| Formula | Case | Functional | Remark | Result |
|---|---|---|---|---|
| gas-phase reaction Sn(OMe)4 + H2O → Sn(OH)(OMe)3 + MeOH | - | CCSD(T)//PBE0-D3(BJ) | not checked against measurements; the saddle lies below the separated products; the reactants first form a complex; the barrier from the reactants' complex may be much higher | one-step activation enthalpy at 298 K relative to the separated reactants -11.8 kJ mol⁻¹ |
| gas-phase reaction Al(N(CH3)2)2(acac) → Al(CH3C(O)CHC(CH2)O)(N(CH3)2) + HN(CH3)2 | acac: acetylacetonate | RPBE//PBE0-D3(BJ) | the same calculation in ωB97M-V missed its lab check on main-group barriers; the saddle lies below the separated products | enthalpy barrier at 298 K for one step 126.7 kJ mol⁻¹ |
| gas-phase abstraction Pt(CH3)2(cod) + OH → Pt(cyclo[CH2CH2CHCHCH2CHCHCH])(CH3)2 + H2O | cod: 1,5-cyclooctadiene | PBE0-D3(BJ)//ωB97X-D3(BJ) | the same calculation in ωB97M-V missed its lab check on activation energies | activation enthalpy at 298 K relative to the separated reactants on the doublet surface -30.4 kJ mol⁻¹ |
| gas-phase abstraction MoH2Cp2 + OH → MoHCp2 + H2O | - | ωB97M-V//ωB97X-D3(BJ) | this method missed its lab check on activation energies | activation enthalpy at 298 K relative to the separated reactants on the doublet surface -25.4 kJ mol⁻¹ |